Simulation summary

compound; symmetry; system; functional; remark; result
ZrInSn(001) surface; #63; 10.4 Å film; HSE; doubtful: it includes the strain energy of another functional's geometry; surface energy 1.19 J/m²
Zr₆PtPd(100) surface; #139; 4.7 Å film; HSE12s; -; work function 3.83 eV
α-As2Te3; C2/m; Cr substituting for Te (site 3 of 3), 1 in 18; r2SCAN+D3(BJ); doubtful: the moment doesn't fit the electron count, so bands are partly filled on this k-mesh; "net spin moment of the cell 3 μB; largest spin moment on one atom 3.414 μB"
C15 TiCr₂; -; point defect Rh_Ti, 1 in 8; GGA-PBEsol; -; density of states within about 0.4 eV of the Fermi level 0.883 states/eV per atom
ZnCdV₂O₇; #5; -; GGA-PBEsol; doubtful: the cell and its end members may not have kept one structure; energy of mixing from Cd2V2O7 and Zn2V2O7 in the C2/m structure 7.511 meV/atom
La₂Sc; -; (110) film, about 10 Å thick; HISS; -; computed band gap 0.00 eV
CsNa₂F₃; #71; point defect Br_F (6-fold site), 1 in 15; HSE; -; substitution energy 2.45 eV
TiRhZn; #164; point defect Nb_Ti, 1 in 12; r2SCAN+D3(BJ)-ATM; -; substitution energy 1.04 eV
Ti₄CP₂N(112̄0) surface; #164; 7.8 Å film; GGA-PBEsol; -; surface energy 2.40 J/m²
RhNi₃Ge₄; #6; -; rev-vdW-DF2; -; density of states within about 0.4 eV of the Fermi level 0.336 states/eV per atom
LiPb5Cd2Te8; P1; close pair; r²SCAN; doubtful; interaction energy of the pair (negative for attraction) 0.188 eV
Fe₆ZrGe₄(0001) surface; #166; 6.6 Å film; PBEsol+DMFT; not the ground state; computed band gap 0.00 eV